Relaxed structures from a DFT study of the aqueous oxidation of the Ge-Si bond of Ge(OH)3-SiH3 (a cluster model of SiGe) by H2O2 with F⁻; 3 further explicit waters, its parts already together, multistep oxidation

They can include metastable forms and fragments. Learned potentials proposed many of the starting structures.

The reactants' complex (1 F, 1 Ge, 14 H, 8 O and 1 Si atoms, charge -1, singlet), relaxed in B3LYP-D4 in a continuum of water:
25
pbc="F F F"
O 0.238 -0.315 -1.538
Ge 0.603 1.25 -0.706
O 0.101 1.055 1.018
O 2.391 1.315 -0.62
Si -0.322 3.163 -1.803
O 1.976 -0.27 2.414
O 2.824 -0.678 1.319
F -2.041 -0.314 1.295
O -0.885 -2.57 1.827
O -2.436 -0.715 -1.224
O 1.216 -2.366 0.067
H -0.743 -0.482 -1.54
H -0.761 0.541 1.127
H 2.709 0.65 0.036
H -1.79 2.969 -1.861
H 0.016 4.371 -1.015
H 0.248 3.246 -3.168
H 1.263 0.261 1.953
H 2.275 -1.394 0.868
H -1.373 -1.717 1.64
H -1.511 -3.275 1.606
H -2.367 -0.541 -0.24
H -2.963 0.017 -1.578
H 0.464 -2.503 0.696
H 0.87 -1.699 -0.574

The products' complex (1 F, 1 Ge, 14 H, 8 O and 1 Si atoms, charge -1, singlet), relaxed in B3LYP-D4 in a continuum of water:
25
pbc="F F F"
O 1.107 -2.145 -0.514
Ge 1.02 -1.154 1.004
O -0.585 -0.729 1.725
O 2.532 -0.643 1.844
Si 1.559 0.79 -1.479
O 0.986 0.423 0.012
O -0.151 2.592 1.181
F 1.016 -2.757 2.01
O -2.069 2.504 -0.798
O -2.552 -0.182 -0.161
O -1.362 -2.002 -1.914
H 1.204 -3.084 -0.285
H -0.861 -1.428 2.339
H -1.384 2.628 -0.095
H 0.688 0.269 -2.562
H 2.933 0.264 -1.689
H 1.598 2.271 -1.589
H -0.568 2.329 2.015
H 0.292 1.77 0.849
H -1.59 2.615 -1.633
H -2.405 0.749 -0.443
H -1.882 -0.337 0.544
H 2.791 -1.327 2.482
H -1.836 -1.345 -1.353
H -0.482 -2.071 -1.488

An intermediate (1 F, 1 Ge, 14 H, 8 O and 1 Si atoms, charge -1, singlet), relaxed in B3LYP-D4 in a continuum of water:
25
pbc="F F F"
O -1.632 -1.109 -2.494
Ge -1.121 0.623 -1.955
O -1.806 0.369 -0.211
O 0.792 -0.034 -1.34
Si 1.161 3.349 0.569
O 0.029 1.072 1.613
O 1.132 1.493 0.764
F 1.345 5.067 0.274
O 0.86 -2.421 -0.178
O -1.678 -3.241 -0.874
O 0.835 -1.418 2.397
H -1.732 -2.467 -1.498
H 1.717 -1.342 2.792
H 1.034 0.562 -0.561
H 2.341 3.043 -0.296
H -0.224 3.347 0.019
H 1.3 3.53 2.04
H -0.043 -2.791 -0.327
H 0.803 -0.967 -0.955
H 0.872 -2.134 0.767
H -1.537 -1.24 -3.45
H -1.965 -0.571 -0.018
H -0.694 0.844 0.953
H -2.361 -3.076 -0.207
H 0.57 -0.49 2.176

An intermediate (1 F, 1 Ge, 14 H, 8 O and 1 Si atoms, charge -1, singlet), relaxed in B3LYP-D4 in a continuum of water:
25
pbc="F F F"
O -1.379 -2.948 -0.965
Ge -0.426 -1.537 -0.312
O -0.214 -2.05 1.432
O -1.693 -0.281 0.028
Si 1.51 -0.921 -1.642
O -0.575 1.856 2.35
O -1.753 1.023 2.353
F 1.854 0.338 -0.255
O 1.354 0.014 2.416
O -1.625 1.745 -1.81
O 0.38 2.614 -0.189
H -1.096 -3.176 -1.865
H 0.268 -2.89 1.501
H -1.731 0.403 -0.689
H 1.114 -1.972 -2.693
H 1.412 0.255 -2.547
H 2.822 -1.526 -1.292
H 0.801 -0.788 2.263
H -1.713 0.554 1.468
H 0.17 1.194 2.474
H 1.702 0.189 1.515
H -0.87 2.145 -1.304
H -1.238 1.454 -2.649
H 0.98 1.838 -0.269
H -0.053 2.465 0.68

An intermediate (1 F, 1 Ge, 14 H, 8 O and 1 Si atoms, charge -1, singlet), relaxed in B3LYP-D4 in a continuum of water:
25
pbc="F F F"
O 2.468 1.567 0.081
Ge 1.528 -0.081 0.43
O 0.145 0.86 1.303
O 0.578 -0.109 -1.278
Si 0.397 -3.722 1.244
O -0.154 3.381 -0.071
O 1.192 3.801 -0.386
F 0.539 -3.532 -0.37
O -2.246 -0.285 1.641
O -0.677 2.004 -2.284
O -1.974 -1.185 -1.017
H 3.3 1.411 -0.392
H -0.447 2.94 -0.922
H 1.066 -0.653 -1.917
H 1.758 -3.708 1.817
H -0.26 -5.031 1.448
H -0.432 -2.618 1.765
H -0.002 1.744 0.903
H -1.342 0.135 1.557
H -2.116 -1.032 2.244
H 1.729 2.958 -0.22
H -1.059 -0.839 -1.145
H -0.206 1.183 -1.957
H -1.605 1.741 -2.384
H -2.178 -0.93 -0.091

An intermediate (1 F, 1 Ge, 14 H, 8 O and 1 Si atoms, charge -1, singlet), relaxed in B3LYP-D4 in a continuum of water:
25
pbc="F F F"
O 0.807 0.837 -1.762
Ge 0.243 2.641 -1.633
O -1.426 2.288 -2.392
O -0.478 2.385 0.322
Si -0.071 -2.92 -0.561
O -0.612 -1.196 -2.353
O -1.088 -1.663 -1.059
F 1.307 1.655 1.944
O 2.695 0.302 0.211
O -2.034 0.255 0.751
O -0.22 -0.3 2.751
H 1.532 0.623 -1.126
H -0.495 -0.134 3.665
H 0.265 2.153 0.98
H -0.667 -3.326 0.73
H 1.311 -2.42 -0.395
H -0.109 -4.016 -1.554
H -1.691 1.359 -2.288
H 2.589 -0.635 0.435
H 2.195 0.796 0.92
H -0.058 -0.365 -2.096
H -1.126 1.624 0.405
H -1.777 -0.385 0.055
H -1.485 -0.01 1.53
H 0.392 0.453 2.517
